{"formula": "monoclinic barium bismuth oxide", "sg": "C2/m", "case": "+3% biaxial strain in the (001) plane", "xc": "PET-OMAD-S (machine-learned potential)", "energy relative to the unstrained structure [meV per atom]": 14.00, "direction-averaged in-plane stress σip (positive for tension) [GPa]": 4.563}
{"formula": "NiAs-type PtSn", "sg": "P6₃/mmc", "case": "+2.4% shear strain between [11-20] and [1-100]", "xc": "PET-MAD-S 1.6 (machine-learned potential)", "energy relative to the unstrained structure [meV per atom]": 0.947, "shear stress τ [GPa]": 0.667}
{"formula": "Hg₃Zn₅S₆Se₂", "sg": "P3m1", "case": "-0.8% biaxial strain in the (0001) plane", "xc": "DFT (PBEsol)", "energy relative to the unstrained structure [meV per atom]": 1.087, "direction-averaged in-plane stress σip (positive for tension) [GPa]": -0.877}
{"formula": "C₈H₈OS₂", "sg": "P1̄", "case": "+1.5% biaxial strain in the (001) plane, other dimensions held", "xc": "r2SCAN+D3(BJ)", "energy relative to the unstrained structure [meV per atom]": 0.286, "direction-averaged in-plane stress σip (positive for tension) [GPa]": 0.319}
{"formula": "Ti₃TaCo₄Al₄", "sg": "Pmm2", "case": "+1% biaxial strain in the (001) plane, other dimensions held", "xc": "PET-OMat-S (machine-learned potential)", "energy relative to the unstrained structure [meV per atom]": 2.584, "direction-averaged in-plane stress σip (positive for tension) [GPa]": 2.930}
{"formula": "Ni₅Cu", "sg": "P6̄m2", "case": "+0.75% biaxial strain in the (0001) plane", "xc": "DFT (LDA)", "energy relative to the unstrained structure [meV per atom]": 1.824, "direction-averaged in-plane stress σip (positive for tension) [GPa]": 3.257}
{"formula": "Ti₃Mo₄", "sg": "I4/mmm", "case": "-0.8% biaxial strain in the (001) plane", "xc": "PET-MAD-S 1.6 (machine-learned potential)", "energy relative to the unstrained structure [meV per atom]": 1.637, "direction-averaged in-plane stress σip (positive for tension) [GPa]": -2.062}
{"formula": "Pb₆SSeTe₄", "sg": "Cm", "case": "-3% biaxial strain in the (100) plane", "xc": "MACE-MPA-0 (machine-learned potential)", "energy relative to the unstrained structure [meV per atom]": 19.44, "direction-averaged in-plane stress σip (positive for tension) [GPa]": -3.463}
{"formula": "Cu₂HgSiO₄", "sg": "Pmn2₁", "case": "-0.75% uniaxial strain along [010]", "xc": "BEEF-vdW", "energy relative to the unstrained structure [meV per atom]": 0.163, "uniaxial stress (tension positive) [GPa]": -0.394}
{"formula": "chalcopyrite silver indium disulfide", "sg": "I4̄2d", "case": "+1.5% biaxial strain in the (001) plane", "xc": "DFT (PBEsol)", "energy relative to the unstrained structure [meV per atom]": 1.506, "direction-averaged in-plane stress σip (positive for tension) [GPa]": 0.676}
{"formula": "Fe₁₄CoNi", "sg": "I4/mmm", "case": "+1% biaxial strain in the (001) plane", "xc": "MACE-MPA-0 (machine-learned potential)", "energy relative to the unstrained structure [meV per atom]": 1.891, "direction-averaged in-plane stress σip (positive for tension) [GPa]": 2.563}
{"formula": "Ti₃Fe₄Ga", "sg": "P4/mmm", "case": "+1.5% biaxial strain in the (001) plane", "xc": "DFT (r2SCAN)", "energy relative to the unstrained structure [meV per atom]": 6.812, "direction-averaged in-plane stress σip (positive for tension) [GPa]": 6.247}
{"formula": "In₅C₃N", "sg": "P6₃mc", "case": "-1.5% biaxial strain in the (10-10) plane", "xc": "vdW-DF2", "energy relative to the unstrained structure [meV per atom]": 3.444, "direction-averaged in-plane stress σip (positive for tension) [GPa]": -1.846}
{"formula": "Fe₅RhPt₂", "sg": "I4/mmm", "case": "+2% biaxial strain in the (001) plane", "xc": "DFT (PBEsol)", "remark": "doubtful", "energy relative to the unstrained structure [meV per atom]": 5.883}
{"formula": "stannite CZGeSe", "sg": "I4̄2m", "case": "+3% uniaxial strain along [110]", "xc": "PET-OMAD-S (machine-learned potential)", "energy relative to the unstrained structure [meV per atom]": 4.249, "uniaxial stress (tension positive) [GPa]": 2.150}
{"formula": "Pb2CdS3", "sg": "I4/mmm", "case": "+0.5% biaxial strain in the (110) plane", "xc": "DFT (LDA)", "energy relative to the unstrained structure [meV per atom]": 0.588, "direction-averaged in-plane stress σip (positive for tension) [GPa]": 0.807}
{"formula": "Ga₂InPAs₂", "sg": "P3m1", "case": "-1.5% biaxial strain in the (0001) plane", "xc": "PET-OMAD-S (machine-learned potential)", "energy relative to the unstrained structure [meV per atom]": 4.652, "direction-averaged in-plane stress σip (positive for tension) [GPa]": -2.138}
{"formula": "Na2ThSb2", "sg": "P-3m1", "case": "+0.75% shear strain between [1-100] and [11-20]", "xc": "SOGGA11", "energy relative to the unstrained structure [meV per atom]": -0.608, "shear stress τ [GPa]": 0.121}
{"formula": "Mn₅Fe", "sg": "Cm", "case": "+1.6% biaxial strain in the (100) plane, other dimensions held", "xc": "PET-OMat-S (machine-learned potential)", "energy relative to the unstrained structure [meV per atom]": 7.030, "direction-averaged in-plane stress σip (positive for tension) [GPa]": 6.185}
{"formula": "Ge₅Si₃C₆", "sg": "Cm", "case": "+2% biaxial strain in the (001) plane, other dimensions held", "xc": "DFT (PBEsol)", "remark": "doubtful: two programs disagree under PBEsol", "energy relative to the unstrained structure [meV per atom]": 10.32}
{"formula": "CdHg₃Zn₄Se₈", "sg": "P3m1", "case": "+1.6% biaxial strain in the (10-10) plane", "xc": "Hartree-Fock", "energy relative to the unstrained structure [meV per atom]": 4.173, "direction-averaged in-plane stress σip (positive for tension) [GPa]": 1.478}
{"formula": "CN6O", "sg": "Pnma", "case": "+0.75% biaxial strain in the (001) plane", "xc": "rev-vdW-DF2", "remark": "doubtful: the pseudopotential, basis or grid may have caused an error", "energy relative to the unstrained structure [meV per atom]": -0.110, "direction-averaged in-plane stress σip (positive for tension) [GPa]": 0.164}
{"formula": "Hg3TeSe2", "sg": "Cmc21", "case": "-1% uniaxial strain along [001]", "xc": "DFT (PBEsol)", "energy relative to the unstrained structure [meV per atom]": 0.570, "uniaxial stress (tension positive) [GPa]": -0.582}
{"formula": "Ti₄CrN₄", "sg": "I4/m", "case": "+1.2% biaxial strain in the (001) plane", "xc": "HISS", "remark": "doubtful", "energy relative to the unstrained structure [meV per atom]": 4.018, "direction-averaged in-plane stress σip (positive for tension) [GPa]": 5.226}
{"formula": "Sc₂PdSi₂", "sg": "C2/m", "case": "-1.2% uniaxial strain along [001]", "xc": "DFT (PBEsol)", "energy relative to the unstrained structure [meV per atom]": 1.229, "uniaxial stress (tension positive) [GPa]": -1.951}
{"formula": "D019 Ti3Sn", "sg": "P63/mmc", "case": "+1.5% uniaxial strain along [0001]", "xc": "DFT (r2SCAN)", "energy relative to the unstrained structure [meV per atom]": 2.049, "uniaxial stress (tension positive) [GPa]": 2.914}
{"formula": "Pd2In3", "sg": "P-3m1", "case": "+2.4% biaxial strain in the (0001) plane", "xc": "DFT (PBEsol)", "remark": "doubtful", "energy relative to the unstrained structure [meV per atom]": 12.46}
{"formula": "Rb₂N₂F", "sg": "C2/m", "case": "+1.2% shear strain between [001] and [010]", "xc": "PET-MAD-S 1.6 (machine-learned potential)", "energy relative to the unstrained structure [meV per atom]": 0.171, "shear stress τ [GPa]": 0.169}
{"formula": "Li₂RhGa", "sg": "F4̄3m", "case": "-2.4% biaxial strain in the (001) plane", "xc": "rev-vdW-DF2", "remark": "doubtful", "energy relative to the unstrained structure [meV per atom]": 4.301}
{"formula": "MgZn₆S₆Se", "sg": "R3m", "case": "+1% biaxial strain in the (0001) plane", "xc": "PET-OMat-S+D3(BJ) (machine-learned potential)", "energy relative to the unstrained structure [meV per atom]": 1.829, "direction-averaged in-plane stress σip (positive for tension) [GPa]": 1.406}
{"formula": "GeS2", "sg": "I-42d", "case": "-1.5% uniaxial strain along [001]", "xc": "DFT (r2SCAN)", "energy relative to the unstrained structure [meV per atom]": 0.303, "uniaxial stress (tension positive) [GPa]": -0.264}
{"formula": "rocksalt lead monotelluride", "sg": "Fm3̄m", "case": "+3.6% shear strain between [110] and [001]", "xc": "DFT (PBEsol)", "energy relative to the unstrained structure [meV per atom]": 1.993, "shear stress τ [GPa]": 0.532}